a Ga dangling bond (backed by three N) near the interface of SiO2 on the polar faces of Al0.25Ga0.75N, 0.6 Å into the Al0.25Ga0.75N from interface 1, the metal face, (0001), of Al0.25Ga0.75N against SiO2, total charge 0, reaction: Ga• + H2O → Ga-OH + H / r²SCAN+rVV10 (remark: one path at one site in one model; the released atom ends up bonded, not free; may include a change elsewhere in the stack; the products have a lower arrangement; not checked against measurements) / EFS relative to neutral DB + H2O(g) -0.18 eV
•Si≡SiO2 dangling-bond center close to the interface between SiO2 and (110)-oriented Si0.75Ge0.25 biaxially strained to Si, 1.4 Å into the amorphous SiO2 from interface 1, total charge 0, reaction: Si• + H2O → Si-OH + H / LC-ωPBE (remark: one path at one site in one model; the released atom ends up bonded, not free; an end point may not be fully relaxed; not checked against measurements) / EFS relative to neutral DB + H2O(g) -0.61 eV
a Si dangling bond (backed by two Si and one O) near the interface of HfSiO4 on Si(001), 0.6 Å into the Si from interface 2, the lower (001) face of Si against HfSiO4, total charge 0, reaction: Si• + H2O → Si-OH + H / HISS (remark: one path at one site in one model; the bonds that change differ from those named; the released atom ends up bonded, not free; the products have a lower arrangement; not checked against measurements) / EFS relative to neutral DB + H2O(g) -0.32 eV
a Si dangling bond (backed by two C and one N) near the interface of nitrided SiO2 on 4H-SiC(11-20), 0.6 Å into the 4H-SiC from interface 1, total charge 0, reaction: Si• + H2O → Si-OH + H / r²SCAN+rVV10 (remark: one path at one site in one model; an end point may not be fully relaxed; the path dips below its end; not checked against measurements) / EFS relative to neutral DB + H2O(g) -0.22 eV